{"formula": "MgMn3F8", "sg": "Pm-3m", "xc": "r²SCAN+U", "maximum sphere-projected spin moment [μ_B]": 4.39}
{"formula": "TaVSe4", "sg": "C2/m", "xc": "r²SCAN+rVV10", "maximum sphere-projected spin moment [μ_B]": 1.59}
{"formula": "FeGaRhTa", "sg": "F4̄3m, No. 216", "xc": "r²SCAN", "maximum sphere-projected spin moment [μ_B]": 1.98}
{"formula": "ZrCoZn2", "sg": "Pmmn", "xc": "r²SCAN", "maximum sphere-projected spin moment [μ_B]": 1.22}